First-principles data

Crystal	Case	Functional	Remark	Result
SiH2Cl2* → SiH2Cl* + Cl* on Ni-precovered, Si-terminated NiSi2(111) (15.6 Ni/nm²)	periodic surface cell of 1.15 square nanometres	harmonic transition-state theory on optB88-vdW//rev-vdW-DF2	the same calculation in rev-vdW-DF2 missed its lab check on clean surfaces' barriers	base-10 logarithm of the per-site reverse rate constant in s⁻¹ at 300 °C and unit coverages 9.8; common logarithm of the reaction probability per molecule striking the surface from the gas at 300 °C 0.0
amorphous ternary oxide containing indium and zinc in a mole ratio of 1 to 1	O atom (bonded to 1 In and 3 Zn; 3.12 Å from the defect) at an O vacancy holding one H (charge +1; as H on metal; the missing O was bonded to 1 In and 2 Zn; nearest metals Zn at 1.8 Å, Zn at 1.9 Å, In at 2.4 Å, In at 3.4 Å and Zn at 3.5 Å)	LAK on r²SCAN geometries	such values missed their lab check; a learned potential made the glass	¹⁷O quadrupolar coupling constant C_Q -2.21 MHz
gas-phase ligand-exchange reaction Ta(CH3)3Br2 + Al(CH3)3 → Ta(CH3)4Br + Al(CH3)2Br	-	PBE0-D3(BJ)//ωB97X-D3(BJ)	not checked against measurements	ΔH_r(T = 298 K) 19.8 kJ mol⁻¹
reactant complex (RC) for the ligand-exchange reaction InHF2 + AlH3 → InH2F + AlH2F in the gas phase	total electron spin 0	ωB97M-V//ωB97X-D3(BJ)	not checked against measurements	H(298 K) − ΣH(free reactants, 298 K) -65.2 kJ mol⁻¹